At the DD-PBE0 on HSE06 geometries level, Pd substituting for Al (Pd_Al) in Al1 N1 (charge +2, spin 1/2, about Cs symmetry, nucleus: Al with 4 N at 1.87 to 1.96 Å, 3.21 Å from the atom with the most spin, mean of 2 alike) shows a ²⁷Al nuclear quadrupole coupling constant (NQCC) of 6.37 MHz and an atomic spin population (Voronoi partitioning) of 0.002 electrons.